DFT results

| compound | space group | system | theory | remark | result |
|---|---|---|---|---|---|
| orthorhombic Si<sub>2</sub>N<sub>2</sub>O | No. 36 | substitutional nickel on the silicon site, total magnetization (μB): 3 for q = -1, 2 for q = -2 | HSE06 | such energies were too low in their lab check | vertical PL energy, conduction band electron captured by the defect at q = -1 2.36 eV; vertical absorption energy for exciting an electron from the defect at charge -2 to the conduction band 4.10 eV; vertical emission energy for radiative hole capture at charge state -2 2.49 eV; vertical optical transition energy for hole ionization at q = -1 4.24 eV |
| anatase TiO<sub>2</sub> | - | substitutional bismuth on the titanium site, total magnetization (μB): 1 for q = 0, 0 for q = -1 | HISS | one charge is never the lowest (negative U); the host also self-traps holes; such values missed their lab check | vertical emission energy for radiative hole capture at charge state -1 1.89 eV; vertical optical transition energy for hole ionization at q = 0 3.96 eV |
| ordered Hf<sub>0.5</sub>Zr<sub>0.5</sub>O<sub>2</sub> | No. 7 | substitutional carbon on the oxygen site, O position, neighbour shell 2 Hf + 2 Zr averaging 2.19 Å, spin moment 1 μB at q = +3, 0 μB at q = +2 | r2SCAN | it has rearranged away from the named sites; the host also self-traps holes; such energies were too low in their lab check | vertical emission energy for radiative hole capture at charge state +2 1.06 eV; vertical optical transition energy for hole ionization at q = +3 3.19 eV |
| wurtzite AlN | - | substitutional vanadium on the aluminum site, total magnetization (μB): 1 for q = +1, 2 for q = 0 | r2SCAN | such energies were too low in their lab check | vertical PL energy, conduction band electron captured by the defect at q = +1 2.14 eV; vertical absorption energy for exciting an electron from the defect at charge 0 to the conduction band 3.65 eV; vertical emission energy for radiative hole capture at charge state 0 1.26 eV; vertical optical transition energy for hole ionization at q = +1 2.77 eV |
| monoclinic HfO<sub>2</sub> | - | substitutional tin on the hafnium site complexed with hydrogen in an interstitial position, μ<sub>tot</sub>(q = 0) = 1 μB, μ<sub>tot</sub>(q = -1) = 0 μB, q = -1 in a metastable atomic configuration | DD-r²SCAN | one charge is never the lowest (negative U); such values missed their lab check | vertical PL energy, conduction band electron captured by the defect at q = 0 0.78 eV; vertical absorption energy for exciting an electron from the defect at charge -1 to the conduction band 3.24 eV |
| 4H-SiC | - | silicon-on-carbon antisite complexed with oxygen in an interstitial position, quasi-cubic C site, spin moment 1 μB in charge state +3 and 0 μB in charge state +2 | r2SCAN | one charge is never the lowest (negative U); one charge would lose its carrier to a band; such energies were too low in their lab check | vertical PL energy, conduction band electron captured by the defect at q = +3 2.25 eV; vertical optical transition energy for hole ionization at q = +3 0.35 eV |
| α-quartz SiO2 | P3221 | Tc on Si's site, net spin 2 μB at charge +1 and 1 μB at charge 0 | DD-r²SCAN | the spin is unsure; such values missed their lab check | vertical PL energy, conduction band electron captured by the defect at q = +1 4.37 eV; vertical absorption energy for exciting an electron from the defect at charge 0 to the conduction band 6.95 eV; vertical emission energy for radiative hole capture at charge state 0 3.64 eV; vertical optical transition energy for hole ionization at q = +1 6.22 eV |
| Ge-I | - | gallium substitutional complexed with an indium substitutional, total magnetization (μB): 0 for q = 0, 1 for q = -1 | HISS | the pair isn't bound at some charges; such values missed their lab check | vertical PL energy, conduction band electron captured by the defect at q = 0 0.57 eV; vertical absorption energy for exciting an electron from the defect at charge -1 to the conduction band 0.97 eV; vertical emission energy for radiative hole capture at charge state -1 0.09 eV; vertical optical transition energy for hole ionization at q = 0 0.49 eV |
| cubic Y2O3 | Ia-3 | Sn on Y's site, on the Y site with 6 O neighbours at a mean 2.28 Å, net spin 1 μB at charge -2 and 0 μB at charge -3 | r2SCAN | one charge is never the lowest (negative U); the host also self-traps holes; such energies were too low in their lab check | vertical emission energy for radiative hole capture at charge state -3 3.72 eV |
| θ-Al<sub>2</sub>O<sub>3</sub> | - | vacancy on the aluminum sublattice, Al site with O coordination number 4 and average bond distance 1.77 Å, supercell moment 3 μB for charge 0, 2 μB for charge -1 | HISS | the spin is unsure; such values missed their lab check | vertical PL energy, conduction band electron captured by the defect at q = 0 4.36 eV; vertical absorption energy for exciting an electron from the defect at charge -1 to the conduction band 7.64 eV; vertical emission energy for radiative hole capture at charge state -1 0.19 eV; vertical optical transition energy for hole ionization at q = 0 3.48 eV |
| monoclinic Ga<sub>2</sub>O<sub>3</sub> | - | substitutional magnesium on the gallium site complexed with a vacancy on the gallium sublattice, Ga sites: CN = 4 to O, d<sub>avg</sub> = 1.84 Å, and CN = 4 to O, d<sub>avg</sub> = 1.84 Å, M = 2 μB (q = +2), 1 μB (q = +1) | r2SCAN | the same atoms are lower as another defect; one charge would lose its carrier to a band; such energies were too low in their lab check | vertical PL energy, conduction band electron captured by the defect at q = +2 2.06 eV |
| β-Si<sub>3</sub>N<sub>4</sub> | - | tantalum in an interstitial position, total magnetization (μB): 3 for q = +2, 2 for q = +1 | DD-r²SCAN | such values missed their lab check | vertical PL energy, conduction band electron captured by the defect at q = +2 2.53 eV; vertical absorption energy for exciting an electron from the defect at charge +1 to the conduction band 3.84 eV; vertical emission energy for radiative hole capture at charge state +1 3.11 eV; vertical optical transition energy for hole ionization at q = +2 4.42 eV |
| diamond cubic Si | - | ruthenium in an interstitial position, total magnetization (μB): 1 for q = +1, 2 for q = 0 | HSE06 | such energies were too low in their lab check | vertical PL energy, conduction band electron captured by the defect at q = +1 1.00 eV; vertical absorption energy for exciting an electron from the defect at charge 0 to the conduction band 1.06 eV; vertical emission energy for radiative hole capture at charge state 0 0.08 eV; vertical optical transition energy for hole ionization at q = +1 0.14 eV |
| zinc-blende GaAs | - | substitutional gold on the gallium site, total magnetization (μB): 3 for q = +1, 2 for q = 0 | DD-r²SCAN | the spin is unsure; such values missed their lab check | vertical PL energy, conduction band electron captured by the defect at q = +1 1.21 eV; vertical optical transition energy for hole ionization at q = +1 0.13 eV |
| wurtzite GaN | P63mc | Si on Ga's site next to a vacancy of Ga, net spin 1 μB at charge -1 and 0 μB at charge -2 | HISS | such values missed their lab check | vertical PL energy, conduction band electron captured by the defect at q = -1 1.00 eV; vertical absorption energy for exciting an electron from the defect at charge -2 to the conduction band 2.45 eV; vertical emission energy for radiative hole capture at charge state -2 1.61 eV; vertical optical transition energy for hole ionization at q = -1 3.06 eV |
| diamond (C) | - | boron substitutional complexed with the vacancy, total magnetization (μB): 1 for q = 0, 2 for q = -1 | DD-r²SCAN | such values missed their lab check | vertical PL energy, conduction band electron captured by the defect at q = 0 3.51 eV; vertical absorption energy for exciting an electron from the defect at charge -1 to the conduction band 3.86 eV; vertical emission energy for radiative hole capture at charge state -1 1.73 eV; vertical optical transition energy for hole ionization at q = 0 2.07 eV |